orthorhombic YScAl3N5 [Imm2] was studied in GGA-PBE, where its cell volume per atom equals 11 Å³/atom.
Within PET-MAD-S 1.6 (machine-learned potential), Hf2TaNbC4 [P4/mmm] is found to have a stiffness matrix element C44 of 128.0 GPa.
Within LAK, orthorhombic HfSiO4 (hafnium silicate) [Pmmm] is found to have a hole conductivity effective mass (directional harmonic mean) of 2.448 m_e.
Within GGA-PBEsol, monoclinic Rb2KF3 [C2/c] is found to have a bulk modulus K of 30 GPa.
The (010) surface of monoclinic Ga3NPAs [Cm] (3.7 Å thick film) was studied in GGA-PBEsol, where its computed Eg^dir equals 2.195 eV.
Within GGA-PBE, the (111) surface of vacancy-ordered double perovskite cesium tin(IV) chloride (18.6 Å thick film) is found to have an ionization potential (IP) of 6.8 eV.
Within GGA-PBE, trigonal MgCdZn2O4 [P3m1] is found to have a cell volume per atom of 13 Å³/atom.
Within DFT-LDA, cubic TiCo [Pm-3m] is found to have a mean density of states in a window of roughly ±0.4 eV centred on EF of 1.249 states/eV per atom and a largest on-site spin moment of 0.000 Bohr magnetons.